At the optB86b-vdW on r2SCAN geometries level, Ru incorporated on the Ti sublattice in titanium monosilicide (space group Pnma) (remark: not checked against measurements) shows a solution energy (against bulk Ru and bulk Ti) of 1.55 eV.

According to optB88-vdW//rev-vdW-DF2, Cu(P(CH3)3) adsorbed on Al-terminated θ-CuAl2(001) precovered with 10.9 Al per nm² (in-plane cell area 1.83 nm²) (remark: the same calculation in rev-vdW-DF2 missed its lab check on clean surfaces) has a formation energy (against Cu(s), CH4(g), PH3(g) and H2(g)) of -0.41 eV.

At the HSE06 level, interstitial Ca in zinc-blende GaAs (space group F-43m) (in the lowest form on its migration path) (remark: the same calculation in r2SCAN missed its lab check) shows a relaxation volume (charge +2, Fermi level at the valence band top) of 28.3 Å³ and a relaxation volume (charge +2, Fermi level at the conduction band bottom) of 65.8 Å³.

According to HSE06 on r2SCAN geometries, an O atom (bonded to 2 In and 1 Ga; 3.40 Å from the defect) at an O vacancy (charge +2; the missing O was bonded to 3 In; nearest metals In at 2.4 Å, In at 2.5 Å, In at 3.0 Å, Zn at 3.1 Å and In at 3.2 Å) in amorphous In-Ga-Zn oxide (In:Ga:Zn = 3:1:1) (remark: such values missed their lab check; a learned potential made the glass) has a quadrupole coupling C_Q of ¹⁷O of 5.70 MHz.

According to PBEsol, a H–As defect pair (H<sub>i</sub>–As<sub>Ge</sub>) in germanium (at the measured lattice, charge 0, C3v symmetry, local vibrational mode: the 2nd highest of 2, a bend or wag of H across its bond to Ge, 2-fold degenerate) (remark: the cell may be too small) has a harmonic wavenumber (64-site cell, one k-point) of 661 cm-1.

According to TASK on r2SCAN geometries, W-doped cubic SrTiO<sub>3</sub> (Pm-3m) with 3.7% of the Ti sites substituted (6.2×10²⁰ cm⁻³) (periodic neutral impurities, r2SCAN lattice of the undoped host, spin-orbit coupling neglected) (remark: not checked against measurements) has a Fermi level above the conduction band edge of 0.181 eV.

According to r2SCAN with half a core hole, an O atom (neighbours In at 2.17 Å (which has 5 O), In at 2.19 Å (5 O), In at 2.26 Å (4 O), In at 2.32 Å (5 O); 2.41 Å from the defect) at an O vacancy (charge 0; the missing O was bonded to 3 In; nearest metals In at 1.6 Å, In at 1.8 Å, In at 2.3 Å, Ga at 3.6 Å and In at 3.8 Å) in amorphous indium gallium oxide with an atomic In:Ga ratio of 3:1 (remark: such values missed their lab check; a learned potential made the glass) has a shift of the onset of the O K-edge absorption (relative to the same atom without the defect) of -0.44 eV and a shift of the centroid of the O K-edge absorption (relative to the same atom without the defect) of -0.29 eV.

According to RPBE//r2SCAN+rVV10, the etch step (*N)2(*NH)SnF + HCl(g) → (*N)2SnClF···*NH2 (HCl adding across the Sn-N back bond (to *NH); Sn in place of the reacting Si atom) on β-Si<sub>3</sub>N<sub>4</sub>(0001) slab capped with 6.0 NH<sub>2</sub>/nm² and 6.0 NH/nm² (simulation cell of 1.50 nm²) (remark: not checked against measurements) has a reaction energy (from the separated reactants to the product) of -0.61 eV.